Computed values

- Al0.75Sc0.25N in the flat-layer P6_3/mmc-type hexagonal structure (planarity imposed), cation sites 6.25% occupied by Hf and 2.08% vacant for charge neutrality, zero stress, one Al32Sc12Hf3N48 special quasirandom structure (SQS): HSE06 on r²SCAN+rVV10 geometries (remark: not checked against measurements) energy relative to the wurtzite phase 79.4 meV per formula unit
- N-site Ni substitutional in a freestanding hexagonal BN sheet: r²SCAN+rVV10 (remark: the conduction band edge is a weakly bound state; such values missed their lab check) E_CBM - E(+/0) 3.65 eV, E_CBM - E(0/−) 0.74 eV
- gas-phase ligand exchange TiCpCl3 + Si2H6 → TiHCpCl2 + SiH3SiH2Cl: transition-state theory with Eckart tunneling on PBE0-D3(BJ)//ωB97X-D3(BJ) (remark: not checked against measurements) log10 of the bimolecular rate constant in cm³/(molecule·s) at 100 °C (high-pressure limit) -29.4, log10 of the bimolecular rate constant in cm³/(molecule·s) at 200 °C (high-pressure limit) -26.5, log10 of the bimolecular rate constant in cm³/(molecule·s) at 300 °C (high-pressure limit) -24.6, log10 of the bimolecular rate constant in cm³/(molecule·s) at 400 °C (high-pressure limit) -23.3
- tetragonal (P42/nmc) HfO2 with Y on 12.5% of the cation sites and compensating vacancies on 3.12% of the O sites, with the dopants filling adjacent cation planes in turn, normal to the polar phase's a axis, stress-free, Hf28Y4O62 cell: r²SCAN (remark: not checked against measurements; the tetragonal cell is distorted, and is tetragonal only on average) mean optical dielectric constant 4.59
- bare Cu(111), bis(ethylcyclopentadienyl)ruthenium adsorbed on a full inhibitor layer of benzotriazole (bound by benzotriazole → C6H4N3* + ½ H2; 4.7 per nm²), less one molecule per cell,, 1.48 nm² cell, gas at 10 Pa: transition-state theory on optB88-vdW//r²SCAN+rVV10 (remark: not checked against measurements; with estimated vibrations) log10(equilibrium coverage) of the molecularly adsorbed species at 250 °C, as a fraction of sites and with reactions neglected -7.7
- gaseous [Ca(OtBu)2]2: PBE0-D3(BJ) dipole moment 8.70 D, HOMO eigenvalue -5.80 eV, calculated HOMO-LUMO separation 4.43 eV, zero-point vibrational energy 1312.1 kJ mol⁻¹, S⦵(298 K) 818 J/(mol K), harmonic IR peak position of the most intense band 3116 1/cm
- monoclinic (P21/c) ZrO2 with Ta on 12.5% of the cation sites and N on 6.25% of the anion sites, stress-free, one quasi-random Zr28Ta4O60N4 cell: r²SCAN+rVV10 mean Born charge of tantalum 6.14 e, mean Born charge of zirconium 5.34 e, mean Born charge of oxygen -2.69 e, mean Born charge of nitrogen -3.24 e
- gas-phase reaction e + GeCl2(OH) → GeCl(OH) + Cl⁺ + 2e: r²SCAN-D4//ωB97X-D3(BJ) (remark: not checked against measurements) E_th (thermochemical, 0 K) 15.06 eV
- WF6* + B* → WF5* + BF* on W(110): r²SCAN+rVV10//rev-vdW-DF2 (remark: the same calculation in rev-vdW-DF2 missed its lab check; an adsorbed state has a lower form, perhaps behind a barrier; DFT didn't follow the whole path) activation energy E_a (reference: reactants adsorbed separately) 0.59 eV
- gas-phase reaction BCl2Br → BCl2 + Br: a collision-limit estimate on ωB97M(2)//PBE0-D3(BJ) (remark: not checked against measurements) log10 of an upper bound on the high-pressure rate constant in s⁻¹ at 200 °C -29.5, log10 of an upper bound on the high-pressure rate constant in s⁻¹ at 300 °C -21.4, log10 of an upper bound on the high-pressure rate constant in s⁻¹ at 400 °C -15.8
- gallium(III) phosphide (GaP) in F-43m, glide on (111) with slip vector 1/2[1-10], shuffle plane, p-type with a carrier density of 2×10²⁰ cm⁻³: HSE06 on r²SCAN geometries (remark: not checked against measurements) unstable stacking-fault energy, relaxed only along the normal 1572 mJ/m²
- surface step SiF3(ads) → SiF2(ads) + F(ads) on CsCl-structured RuSi(110) with mixed Ru/Si termination: rev-vdW-DF2 stretched Si-F bond length in the TS geometry (bond breaking) 3.03 Å, abs(ν_imag) at the TS, rigid slab 18 1/cm, net charge on the adsorbate at the saddle point (Bader partitioning) -0.57 e, E_ZPE(TS) − E_ZPE(IS) -0.03 eV
- SiH3Cl adsorbed on Si-terminated tetragonal MoSi2(112): detailed balance with unit sticking on rev-vdW-DF2 (remark: this method missed its lab check on binding energies) log10 of the rate constant for desorption in s⁻¹ at 200 °C 11.9, log10 of the rate constant for desorption in s⁻¹ at 300 °C 12.3, log10 of the rate constant for desorption in s⁻¹ at 400 °C 12.6
- gaseous Hf(SiCl(OSiH3)2)CpCl2: ωB97X-D3(BJ) dipole moment 4.00 D
- MoF3 adsorbate on Mo(321): rev-vdW-DF2 (remark: this method missed its lab check; some starts fell apart, so it may be short-lived) E_ad (negative = bound) -5.18 eV, formation energy E_f with respect to solid molybdenum and gaseous HF and H2 -3.67 eV
- gaseous Hf(NMe2)(OEt)⁺, doublet, cation of: (dimethylamido)(ethoxo)hafnium: ωB97X-D3(BJ) q_Hirshfeld(Hf) 0.94 e, Hirshfeld group charge q(NMe₂) 0.08 e, Hirshfeld fragment charge of the ethoxido ligand -0.02 e, integrated spin density on the Hf atom (Hirshfeld partitioning) 0.96, Hirshfeld spin density on the NMe2 ligand 0.02, OEt Hirshfeld spin population 0.01